Computed values

When Ti2CoNiSi2 (space group R3m) (ε_biax = +1% in the (0001) plane) is calculated with r2SCAN+rVV10 (remark: doubtful: the average over energy may be far from the value at the Fermi level itself, and can even change the other way), the density of states N(E) averaged over approximately EF ± 0.2 eV is 0.618 states/eV per atom.

When Ga3BN3As (space group Cm) (P = 9 GPa) is calculated with HSE06, the density of states N(E) averaged over approximately EF ± 0.2 eV is 0.075 states/eV per atom.